We ran DFT (PBEsol) on MgZn2SeTe2 (space group No. 156) and found that its Debye temperature from elastic constants is 218.7 K. We ran DFT (PBEsol) on ordered ZnSe0.2Te0.8 (space group No. 160) and found that its Debye temperature from elastic constants is 231.7 K.